DFT results

[DFT-LDA] ZnIn2Se4 (P3m1) (remark: doubtful: it includes the strain energy of another functional's geometry): heat of formation = -0.49 eV atom⁻¹
[DFT (PBEsol)] monoclinic Ag3 Cd1 Pt1 (Cm): heat of formation = -0.08 eV atom⁻¹
[MACE-MPA-0 (machine-learned potential)] Hf2B3C (Imm2): heat of formation = -0.73 eV atom⁻¹
[TM] tetragonal Ag1 Al1 Cu1 Ti1 (P4mm) (remark: doubtful: it includes the strain energy of another functional's geometry): heat of formation = -0.15 eV atom⁻¹
[r2SCAN meta-GGA] orthorhombic Nb5 Ru3 (Cmmm): heat of formation = -0.29 eV atom⁻¹
[SevenNet-0 (machine-learned potential)] monoclinic Y2GeO5 (yttrium oxyorthogermanate) (C2/c): heat of formation = -2.96 eV atom⁻¹
[MACE-MPA-0 (machine-learned potential)] orthorhombic Hf4 Sb2 V1 Zr2 (Amm2): heat of formation = -0.36 eV atom⁻¹
[rSCAN] hexagonal Mg1 Sn1 Zr6 (P-6m2) (remark: doubtful: it includes the strain energy of another functional's geometry): heat of formation = -0.21 eV atom⁻¹
[MACE-MPA-0 (machine-learned potential)] tetragonal Co1 Fe2 Ni2 Pt1 (P4mm): heat of formation = -0.03 eV atom⁻¹
[r²SCAN+SOC] PtCu2Al (F-43m) (remark: doubtful: it includes the strain energy of another functional's geometry): heat of formation = -0.47 eV atom⁻¹
[rVV10] In3Ga3SeTe5 (Cm), sheet, 1 layer: heat of formation = -0.24 eV atom⁻¹
[HSE06 hybrid DFT] CaSb (P63/mmc) (remark: doubtful: it includes the strain energy of another functional's geometry): heat of formation = -0.99 eV atom⁻¹
[MS2] triclinic Al1 Fe3 In1 Si3 (P-1) (remark: doubtful: it includes the strain energy of another functional's geometry): heat of formation = -0.19 eV atom⁻¹
[HSE06 hybrid DFT] tetragonal As4 Ca1 Co4 La1 (P4/mmm) (remark: doubtful: it includes the strain energy of another functional's geometry): heat of formation = -0.62 eV atom⁻¹
[N12] cubic Fe3 Mn1 Te4 (P-43m) (remark: not the ground state; doubtful: it includes the strain energy of another functional's geometry): heat of formation = 0.06 eV atom⁻¹
[MACE-MPA-0 (machine-learned potential)] Ti2Cu3Al (P63/mmc): heat of formation = -0.21 eV atom⁻¹